Simulation summary

Task: estimate the the study of doping limits (r2SCAN, against HSE06's band edges) result for ilmenite NaSbO3 (R-3, rhombohedral).
Answer: E_pin(p-type) − E_VBM 1.73 eV and n-type doping limit below the CBM -0.78 eV

Q: What does the study of doping limits (r2SCAN, against HSE06's band edges) give for CdSiP2 (Pna21)?
A: The E_pin(p-type) − E_VBM is -0.05 eV, the n-type doping limit below the CBM is 0.23 eV and the higher of the two doping limits, each measured into the gap from its band edge is 0.23 eV.

Task: estimate the the study of doping limits (r2SCAN+rVV10, against HSE06's band edges) result for GaZnY3CaSe8 (Pmn21, orthorhombic).
Answer: E_pin(p-type) − E_VBM 1.14 eV, n-type doping limit below the CBM 0.95 eV and minimum of the electron and hole doping limits 0.95 eV

Task: estimate the the study of doping limits (r2SCAN+rVV10, against HSE06's band edges) result for SnGe4Si3 (Amm2).
Answer: E_pin(p-type) − E_VBM -1.75 eV and n-type doping limit below the CBM -0.40 eV

Task: estimate the the study of doping limits (r2SCAN, against HSE06's band edges) result for pseudocubic Si3P4 (P-43m, cubic).
Answer: E_pin(p-type) − E_VBM 0.10 eV and n-type doping limit below the CBM -1.61 eV

Task: estimate the the study of doping limits (r2SCAN, against HSE06's band edges) result for ZnCd4Te2Se3 (R3m, rhombohedral).
Answer: E_pin(p-type) − E_VBM -0.50 eV and n-type doping limit below the CBM -0.65 eV

Task: estimate the the study of doping limits (r2SCAN, against HSE06's band edges) result for MgIn2SiN4 (Pmn21).
Answer: E_pin(p-type) − E_VBM 1.28 eV and n-type doping limit below the CBM -0.42 eV

Q: What does the study of doping limits (r2SCAN, against HSE06's band edges) give for In3DyO6 (I212121, orthorhombic)?
A: The E_pin(p-type) − E_VBM is 1.06 eV.

Task: estimate the the study of doping limits (r2SCAN, against HSE06's band edges) result for jeppeite (Ti6K2O13).
Answer: E_pin(p-type) − E_VBM 1.70 eV and n-type doping limit below the CBM -0.26 eV

Task: estimate the the study of doping limits (r2SCAN+rVV10, against HSE06's band edges) result for InZn2SbN4 (Pmn21, orthorhombic).
Answer: E_pin(p-type) − E_VBM 0.88 eV and n-type doping limit below the CBM -0.43 eV

Task: estimate the the study of doping limits (r2SCAN, against HSE06's band edges) result for ZnLa2P4 (P21, monoclinic).
Answer: E_pin(p-type) − E_VBM 0.49 eV

Task: estimate the the study of doping limits (r2SCAN+rVV10, against HSE06's band edges) result for wurtzite GaSb.
Answer: E_pin(p-type) − E_VBM -0.99 eV and n-type doping limit below the CBM -0.16 eV